Calculated properties

NEt3 adsorbed on Si0.5Ge0.5(100)-(2×1), with one H on each dimer atom (intact molecule, surface coverage 0.82 nm^-2) was studied in r²SCAN+rVV10 (remark: one random arrangement of the alloy), where its d_min(N_ads···H_surf), nonbonded equals 2.40 Å.